We ran transition-state theory on rev-vdW-DF2//r2SCAN+rVV10 on the reaction HfCp(NMe2)3 → Hf(C5H5)(NMe2)2* + NMe2* (HfCp(NMe2)3 = (cyclopentadienyl)tris(dimethylamido)hafnium) at a full inhibitor layer of octylphosphonic acid (bound by OctPO3H2 → PC8H18O3* + ½ H2; 5.7 per nm²), less one molecule per cell, on clean Ru(0001) (at a gas pressure of 10 Pa, in a 1.57 nm² simulation cell) (remark: not checked against measurements; a surface atom is drawn up, over an unknown barrier; from a constrained structure, not a true saddle; the final products' energy is unknown; the reference layer relaxed to a lower form; with estimated vibrations) and found that its log10 of the net rate per site in s⁻¹ at 150 °C, ignoring competing reactions is -95.8, its log10 of the net rate per site in s⁻¹ at 250 °C, ignoring competing reactions is -78.8 and its log10 of the net rate per site in s⁻¹ at 350 °C, ignoring competing reactions is -67.2. When the reaction O-[C3H9Si]* + Y(MeCp)3 → O-Y(MeCp)2* + [C3H9Si]MeCp (Y(MeCp)3 = tris(methylcyclopentadienyl)yttrium) at a full inhibitor layer of (dimethylamino)trimethylsilane (bound by SiMe3(NMe2) + H* → SiC3H9* + C2H7N; 2.8 per nm²) on amorphous SiO$_{2}$ with 4.1 OH/nm² (at a gas pressure of 10 Pa, in a 1.45 nm² simulation cell) is calculated with transition-state theory on r2SCAN+rVV10 (remark: not checked against measurements; a higher saddle may lie on the way; a spectator ligand has slipped on or left its metal; one patch of a glass that a learned potential made; the slab has a lower form; with estimated vibrations), the log10 of the net rate per site in s⁻¹ at 150 °C, ignoring competing reactions is -37.3, the log10 of the net rate per site in s⁻¹ at 250 °C, ignoring competing reactions is -30.7 and the log10 of the net rate per site in s⁻¹ at 350 °C, ignoring competing reactions is -26.2. We ran transition-state theory on rev-vdW-DF2//r2SCAN+rVV10 on the reaction O-H* + InMe3 → O-InMe2* + CH4 (InMe3 = trimethylindium) at a full inhibitor layer of butanethiol (bound by BuSH + OH* → C4H9S* + H2O; 3.3 per nm²), less one molecule per cell, on amorphous HfO$_{2}$ with 6.7 OH/nm² (at a gas pressure of 10 Pa, in a 1.19 nm² simulation cell) (remark: not checked against measurements; one patch of a glass that a learned potential made; with estimated vibrations) and found that its log10 of the net rate per site in s⁻¹ at 150 °C, ignoring competing reactions is 0.6, its log10 of the net rate per site in s⁻¹ at 250 °C, ignoring competing reactions is 0.2 and its log10 of the net rate per site in s⁻¹ at 350 °C, ignoring competing reactions is -0.1. When the reaction WF6 → WF5* + F* at a full inhibitor layer of butanethiol (bound by BuSH → C4H9S* + ½ H2; 6.1 per nm²) on clean W(110) (at a gas pressure of 10 Pa, in a 1.48 nm² simulation cell) is calculated with transition-state theory on rev-vdW-DF2//r2SCAN+rVV10 (remark: not checked against measurements; from a constrained structure, not a true saddle; its electronic state is in doubt; the adsorbed precursor is ionized, so this holds only at about one per cell; the final products' energy is unknown; the inhibitors move aside, over an unknown barrier; the top may be a constrained point on the way into the layer; with estimated vibrations), the log10 of the net rate per site in s⁻¹ at 250 °C, ignoring competing reactions is -25.5, the log10 of the net rate per site in s⁻¹ at 400 °C, ignoring competing reactions is -19.7 and the log10 of the net rate per site in s⁻¹ at 550 °C, ignoring competing reactions is -16.0.